At the PBEsol level, AsW (space group P4/nmm) (remark: without LO-TO splitting) shows a highest phonon wavenumber at q = 0 (without LO–TO splitting) of 234 cm⁻¹. At the rVV10 level, Se6Ti2Zr (space group P-3m1) (remark: without LO-TO splitting) shows a highest phonon wavenumber at q = 0 (without LO–TO splitting) of 274 cm⁻¹.